{"compound": "Nb₇Ni₆ μ phase(0001) surface", "method": "DFT-r2SCAN", "remark": "on the Nb side of (0001), next to Nb", "activation barrier Ea for H₂O(ads) dissociation calculated with the r2SCAN functional [eV]": 0.38, "r2SCAN final-state (FS) energy of H₂O split into neighbouring adsorbates [eV]": -2.69, "transition-state energy ETS for dissociative adsorption of H₂O (r²SCAN) [eV]": -0.556}
{"compound": "L12 MnNi₃(111) surface", "space_group": "Pm3̄m, cubic", "method": "DFT-r2SCAN", "remark": "on (111), O next to Mn, H to Mn and Ni", "activation barrier Ea for H₂O(ads) dissociation calculated with the r2SCAN functional [eV]": 0.65, "H₂O dissociation barrier starting from the gas-phase molecule at the r2SCAN level [eV]": 0.17, "transition-state energy ETS for dissociative adsorption of H₂O (r²SCAN) [eV]": 0.17}
{"compound": "TaB", "space_group": "Cmcm", "system": "(111) surface", "method": "DFT-r2SCAN", "remark": "on (111), O next to Ta, H to B and Ta", "activation barrier Ea for H₂O(ads) dissociation calculated with the r2SCAN functional [eV]": 0.42, "r2SCAN final-state (FS) energy of H₂O split into neighbouring adsorbates [eV]": -1.98, "transition-state energy ETS for dissociative adsorption of H₂O (r²SCAN) [eV]": -0.637}
{"compound": "WFeB", "space_group": "Pnma", "system": "(210) surface", "method": "DFT-r2SCAN", "remark": "on (210), O next to W, H to B and W", "activation barrier Ea for H₂O(ads) dissociation calculated with the r2SCAN functional [eV]": 0.77, "transition-state energy ETS for dissociative adsorption of H₂O (r²SCAN) [eV]": -0.2}
{"compound": "LiCu3", "space_group": "I4/mmm", "system": "(112) surface", "method": "DFT-r2SCAN", "remark": "on (112), O next to Cu and Li, H to Cu", "activation barrier Ea for H₂O(ads) dissociation calculated with the r2SCAN functional [eV]": 0.88, "H₂O dissociation barrier starting from the gas-phase molecule at the r2SCAN level [eV]": 0.23, "r2SCAN final-state (FS) energy of H₂O split into neighbouring adsorbates [eV]": -1.27, "transition-state energy ETS for dissociative adsorption of H₂O (r²SCAN) [eV]": 0.228}
{"compound": "HfZr₂C₃ (hafnium zirconium carbide)", "space_group": "P3̄m1, trigonal", "system": "(101̄2) surface", "method": "DFT-r2SCAN", "remark": "on (10−12), O next to Hf, H to C and Hf", "activation barrier Ea for H₂O(ads) dissociation calculated with the r2SCAN functional [eV]": 0.29}
{"compound": "Co₂GaAl intermetallic", "space_group": "P4/mmm, tetragonal", "system": "(110) surface", "method": "DFT-r2SCAN", "remark": "on (110), nearest to Al and Co", "activation barrier Ea for H₂O(ads) dissociation calculated with the r2SCAN functional [eV]": 0.50, "H₂O dissociation barrier starting from the gas-phase molecule at the r2SCAN level [eV]": 0.18, "r2SCAN final-state (FS) energy of H₂O split into neighbouring adsorbates [eV]": -0.99, "transition-state energy ETS for dissociative adsorption of H₂O (r²SCAN) [eV]": 0.177}
{"compound": "MgCoSi₂ (magnesium cobalt silicide)", "space_group": "Cmcm, orthorhombic", "system": "(010) surface", "method": "DFT-r2SCAN", "remark": "on (010), O next to Mg, H to Mg and Si", "activation barrier Ea for H₂O(ads) dissociation calculated with the r2SCAN functional [eV]": 0.36, "transition-state energy ETS for dissociative adsorption of H₂O (r²SCAN) [eV]": -0.666}